First-principles data

- RuMn3S6 (R-3, no. 148), neutral point defect V_Mn (site 1 of 2), 30-atom simulation cell: PBEsol+DMFT (remark: not the ground state) largest persistent d-electron local moment in the paramagnet 2.675 μB, maximum equal-time d-shell moment 3.022 μB